CaGaAl3ON4 (R3m), temperature: 300 / r2SCAN / lattice thermal conductivity along the most conductive direction at 300 K (BTE, r2SCAN) 69.16 W/m-K / average LTC at 300 K excluding isotope scattering, from r2SCAN Boltzmann transport calculations 56.05 W/m-K / four-phonon contribution to the total scattering rate of heat-carrying phonons at 300 K (BTE, r2SCAN) 4.0 % / cutoff MFP giving half of the total lattice thermal conductivity at 300 K by the BTE with the r2SCAN meta-GGA 67.0 nm / BTE-calculated LTC along the a axis at 300 K using r2SCAN 69.16 W/m-K / b-axis lattice thermal conductivity at 300 K from the Boltzmann transport equation with r2SCAN 69.16 W/m-K
CuAu-I Ga0.5Al0.5As, temperature: 300 / r2SCAN / lattice thermal conductivity along the most conductive direction at 300 K (BTE, r2SCAN) 45.70 W/m-K / average LTC at 300 K excluding isotope scattering, from r2SCAN Boltzmann transport calculations 44.28 W/m-K / four-phonon contribution to the total scattering rate of heat-carrying phonons at 300 K (BTE, r2SCAN) 10.0 % / cutoff MFP giving half of the total lattice thermal conductivity at 300 K by the BTE with the r2SCAN meta-GGA 245.3 nm / BTE-calculated LTC along the a axis at 300 K using r2SCAN 45.70 W/m-K / b-axis lattice thermal conductivity at 300 K from the Boltzmann transport equation with r2SCAN 45.70 W/m-K [measured: Ga0.5Al0.5As (alloy, F-43m): thermal conductivity 11 W/(m K) (alloy)]
Li4Cu2TaVS8 (P-4m2), temperature: 300 / r2SCAN / lattice thermal conductivity along the most conductive direction at 300 K (BTE, r2SCAN) 7.68 W/m-K / average LTC at 300 K excluding isotope scattering, from r2SCAN Boltzmann transport calculations 4.23 W/m-K / four-phonon contribution to the total scattering rate of heat-carrying phonons at 300 K (BTE, r2SCAN) 20.7 % / cutoff MFP giving half of the total lattice thermal conductivity at 300 K by the BTE with the r2SCAN meta-GGA 45.8 nm / BTE-calculated LTC along the a axis at 300 K using r2SCAN 2.45 W/m-K / b-axis lattice thermal conductivity at 300 K from the Boltzmann transport equation with r2SCAN 2.45 W/m-K
SnAs2 (Pbam), temperature: 300 / r2SCAN+rVV10 / lattice thermal conductivity along the most conductive direction at 300 K (BTE, r2SCAN) 16.68 W/m-K / average LTC at 300 K excluding isotope scattering, from r2SCAN Boltzmann transport calculations 7.07 W/m-K / four-phonon contribution to the total scattering rate of heat-carrying phonons at 300 K (BTE, r2SCAN) 8.5 % / cutoff MFP giving half of the total lattice thermal conductivity at 300 K by the BTE with the r2SCAN meta-GGA 49.5 nm / BTE-calculated LTC along the a axis at 300 K using r2SCAN 1.20 W/m-K / b-axis lattice thermal conductivity at 300 K from the Boltzmann transport equation with r2SCAN 2.56 W/m-K
Li2ScMgSnSb (R3m), temperature: 300, grain: 50 / r2SCAN / lattice thermal conductivity along the most conductive direction at 300 K (BTE, r2SCAN) 11.36 W/m-K / average LTC at 300 K excluding isotope scattering, from r2SCAN Boltzmann transport calculations 11.16 W/m-K / four-phonon contribution to the total scattering rate of heat-carrying phonons at 300 K (BTE, r2SCAN) 13.3 % / cutoff MFP giving half of the total lattice thermal conductivity at 300 K by the BTE with the r2SCAN meta-GGA 152.9 nm / BTE-calculated LTC along the a axis at 300 K using r2SCAN 11.36 W/m-K / b-axis lattice thermal conductivity at 300 K from the Boltzmann transport equation with r2SCAN 11.36 W/m-K
Li2CuVSe2S2 (Cmm2), temperature: 300 / r2SCAN / lattice thermal conductivity along the most conductive direction at 300 K (BTE, r2SCAN) 9.74 W/m-K / average LTC at 300 K excluding isotope scattering, from r2SCAN Boltzmann transport calculations 5.07 W/m-K / four-phonon contribution to the total scattering rate of heat-carrying phonons at 300 K (BTE, r2SCAN) 25.1 % / cutoff MFP giving half of the total lattice thermal conductivity at 300 K by the BTE with the r2SCAN meta-GGA 58.4 nm / BTE-calculated LTC along the a axis at 300 K using r2SCAN 2.82 W/m-K / b-axis lattice thermal conductivity at 300 K from the Boltzmann transport equation with r2SCAN 2.42 W/m-K
ordered Ga0.5Al0.5Sb (I-42d), temperature: 300 / r2SCAN+rVV10 / lattice thermal conductivity along the most conductive direction at 300 K (BTE, r2SCAN) 42.83 W/m-K / average LTC at 300 K excluding isotope scattering, from r2SCAN Boltzmann transport calculations 42.81 W/m-K / four-phonon contribution to the total scattering rate of heat-carrying phonons at 300 K (BTE, r2SCAN) 18.9 % / cutoff MFP giving half of the total lattice thermal conductivity at 300 K by the BTE with the r2SCAN meta-GGA 1297.8 nm / BTE-calculated LTC along the a axis at 300 K using r2SCAN 42.83 W/m-K / b-axis lattice thermal conductivity at 300 K from the Boltzmann transport equation with r2SCAN 42.83 W/m-K
KNaCaSiS4 (Cc) / r2SCAN / lattice thermal conductivity along the most conductive direction at 300 K (BTE, r2SCAN) 1.86 W/m-K